- TiSi (space group Pnma), cleavage on the (110) plane, FeB-type structure, axes b < c < a, cut between atomic planes 0.47 Å apart, with Ti outermost on both sides: r2SCAN+rVV10 on r2SCAN geometries (remark: not checked against measurements) relaxed work of separation (both faces together, in the 1×1 cell) 4.30 J/m², rigid work of separation (both faces together, unrelaxed) 4.74 J/m², peak traction (in rigid separation, estimated at r2SCAN's peak opening) 31.6 GPa
- cadmium telluride (space group F-43m, No. 216), cleavage fracture on (100) planes, split across an interplanar gap of 1.64 Å, exposing tellurium on one face and cadmium on the opposite face: PBEsol on rescaled r2SCAN geometries (remark: not checked against measurements; may be of another magnetic state; the clean faces are a reconstruction, which may need heat to form; may depend on the slab's thickness) relaxed work of separation (both faces together, in the 1×1 cell) 1.925 J/m²
- iridium (space group Fm-3m, No. 225), cleavage fracture along a (111) sheet of H_i defects, 5.21 H atoms/nm² (1 per 3 primitive surface cells), charge-neutral supercell, cleaved between atomic layers 2.22 Å apart: r2SCAN+rVV10 on r2SCAN geometries (remark: not checked against measurements) relaxed work of separation (both faces together) 4.56 J/m²
- CuAu (space group P4/mmm, No. 123), cleavage fracture on (001) planes, L10, fracture between atomic planes spaced 1.79 Å apart, exposing Cu on one face and Au on the other: r²SCAN (remark: not checked against measurements) relaxed work of separation (both faces together, in the 1×1 cell) 2.81 J/m², rigid work of separation (both faces together, unrelaxed) 2.86 J/m², peak traction (in rigid separation) 19.0 GPa, opening at the peak traction 0.6 Å, rigid work of separation per broken bond 0.36 eV
- titanium disilicide (space group P6$_2$22, No. 180), cleavage fracture on (0001) planes, C40 phase, cleavage at an interlayer spacing of 2.19 Å, mixed Ti/Si termination on both faces: PBEsol on rescaled r2SCAN geometries (remark: not checked against measurements) relaxed work of separation (both faces together, in the 1×1 cell) 4.00 J/m², rigid work of separation (both faces together, unrelaxed) 4.06 J/m², peak traction (in rigid separation, estimated at r2SCAN's peak opening) 32.9 GPa
- aluminum nitride (space group P6$_3$mc, No. 186), cleavage fracture on (11-22) planes, wurtzite, non-planar (corrugated) fracture plane whose faces interpenetrate by 0.31 Å, Al outermost on one face, N on the other: r2SCAN+rVV10 on r2SCAN geometries (remark: not checked against measurements; may depend on the slab's thickness) relaxed work of separation (both faces together, in the 1×1 cell) 8.02 J/m²
- zinc(II) selenide (space group F-43m, No. 216), cleavage fracture on (111) planes, split across an interplanar gap of 2.45 Å, exposing zinc on one face and selenium on the opposite face: r2SCAN+rVV10 on r2SCAN geometries (remark: not checked against measurements; may depend on the slab's thickness) relaxed work of separation (both faces together, in the 1×1 cell) 2.80 J/m², rigid work of separation (both faces together, unrelaxed) 2.87 J/m²
- Pt2Si (space group I4/mmm), cleavage on the (001) plane, with a stepped cut in a cell of 5.58 × 5.58 Å: PBEsol on rescaled r2SCAN geometries (remark: not checked against measurements) relaxed work of separation (both faces together, for the lowest structure found in r2SCAN) 3.33 J/m²